formula, space group, method, result
N4Ti3Zr, I4/mmm, RPA@r²SCAN, E_f -1.74 eV/atom
NaSbTe2Zr2, R-3m, DFT-LDA, average volume per atom 25.8 Å³/atom